According to AM05, the (100) surface of MgLaNO in Pca21 (8.5 Å film) has an ionization energy of 3.21 eV.
At the LDA level, the (010) surface of Pb3CdSSe3 in Cm (6.3 Å film) shows an ionization energy of 4.83 eV.
According to HSE, a (11-20) film of KNaGe2As2 (about 8 Å thick) has an ionization energy of 3.45 eV.
According to HSE, a (11$\bar{2}$0)-oriented slab of Rb$_{3}$HCl$_{2}$ (≈9-Å-thick layer, film plane {110} in the underlying cubic frame, outermost Rb exchanged for Cs) has an ionization energy of 4.35 eV.
At the GGA-PBEsol level, ordered Cd$_{0.5}$Zn$_{0.5}$Te (010) in Pmc2$_{1}$ (slab thickness = 7.7 Å) shows an ionization energy of 5.21 eV.
At the MS1 level, hexagonal BaBr$_{2}$ (10$\bar{1}$0) (slab thickness = 21.9 Å) shows an ionization energy of 6.87 eV.
According to r²SCAN, MnCoO$_{4}$ (110) in Imma (slab thickness = 4.0 Å) (remark: doubtful) has an ionization energy of 5.90 eV.
According to rev-vdW-DF2, IrPTe (001) in Pbca (slab thickness = 12.2 Å) has an ionization energy of 5.16 eV.
According to r2SCAN+SOC, BaIrP (001) in Cmce (slab thickness = 7.7 Å) has an ionization energy of 3.92 eV.
At the GGA-PBEsol level, Ra$_{2}$TeF$_{2}$ (100) in I4/mmm (slab thickness = 4.4 Å) shows an ionization energy of 3.40 eV.
At the GGA-PBEsol level, Na$_{2}$Li$_{2}$PbSb$_{2}$ (10$\bar{1}$1) in R$\bar{3}$m (slab thickness = 8.4 Å) shows an ionization energy of 3.73 eV.
At the HSE level, KTaO$_{3}$ (11$\bar{2}$0) in R$\bar{3}$ (slab thickness = 8.1 Å) shows an ionization energy of 7.46 eV.